hybrid DFT (HSE06) gives Al on Mg's site next to Sc on Mg's site in MgO [Fm-3m] (charge +1, spin 1/2, about C2v symmetry, nucleus: Mg with 6 O at 2.08 to 2.35 Å, 2.99 Å from the atom with the most spin, mean of 2 alike) (remark: the isotropic part lacks core polarization) an isotropic part of the ²⁵Mg hyperfine tensor of -3.55 MHz and a b(²⁵Mg) = (A∥ − a)/2 of -0.47 MHz.